Calculated properties

compound & space group & method & result \\
\hline
ZrTa$_4$Mo$_5$ & P4/mmm, #123 & r²SCAN & calculated band gap with spin-orbit coupling 0.00 eV \\
Sr$_2$CoO$_2$Cl$_2$ & I4/mmm, #139 & GW (G₀W₀@r2SCAN) & calculated least direct gap 3.24 eV; calculated band gap with spin-orbit coupling 3.21 eV; quasiparticle weight at valence top 0.69; quasiparticle weight at conduction bottom 0.67 \\